Computed values

amorphous Sc0.8Hf0.2O0.97N0.42/4H-SiC insulator-semiconductor interface; r2SCAN (remark: a learned potential made the glass); density of the dielectric 5.01 g/cm3; optical dielectric constant of the insulator 5.02
amorphous Al0.7Ba0.3O0.82N0.35 on GaN; r2SCAN (remark: a learned potential made the glass); density of the dielectric 3.84 g/cm3; optical dielectric constant of the insulator 3.30
amorphous Al0.5Mg0.5O0.76N0.33/GaN insulator-semiconductor interface; r2SCAN (remark: a learned potential made the glass); density of the dielectric 2.89 g/cm3; optical dielectric constant of the insulator 3.24
amorphous Si0.7B0.3O1.85/GaN insulator-semiconductor interface; r2SCAN (remark: a learned potential made the glass); density of the dielectric 2.13 g/cm3; optical dielectric constant of the insulator 2.11